Simulation summary

[SevenNet-0 (machine-learned potential)] AgZnPO4 (space group I-4): formation energy from the elements = -1.64 eV atom⁻¹
[r2SCAN+D3(BJ)] Al4InBAs6 (space group P3m1) (remark: doubtful: it includes the strain energy of another functional's geometry): formation energy from the elements = -0.33 eV atom⁻¹
[MACE-MPA-0 (machine-learned potential)] Cu8RuCoPt4 (space group P2/m): formation energy from the elements = -0.02 eV atom⁻¹
[PET-OMAD-S (machine-learned potential)] Al5N3PAs (space group R3m): formation energy from the elements = -0.74 eV atom⁻¹